DFT results

According to DFT-r2SCAN, a Pt_i center in α-AlF3 (R-3c, #167) (remark: this charge state isn't settled) has a distance between Pt and its nearest neighbor F in the +2 charge state of 2.18 Å, a distance between Pt and its nearest neighbor F in the +1 charge state of 2.16 Å, a distance between Pt and its nearest neighbor F in the 0 charge state of 2.02 Å and a distance between Pt and its nearest neighbor Al in the -2 charge state of 2.27 Å.